{"compound": "Ac1 Cd1 O1 P1", "space_group": "P4/nmm", "method": "r2SCAN meta-GGA", "calculated lowest direct energy gap with spin–orbit effects [eV]": 1.57}
{"compound": "TlBiCdSe3", "space_group": "P21/m", "method": "r²SCAN+rVV10", "calculated lowest direct energy gap with spin–orbit effects [eV]": 0.96}
{"compound": "B2 S4 Sn1", "space_group": "P21/c", "method": "r2SCAN meta-GGA", "calculated lowest direct energy gap with spin–orbit effects [eV]": 1.97}
{"compound": "Cd2 Mg1 O6 Te1", "space_group": "P21/c", "method": "r2SCAN meta-GGA", "calculated lowest direct energy gap with spin–orbit effects [eV]": 2.33}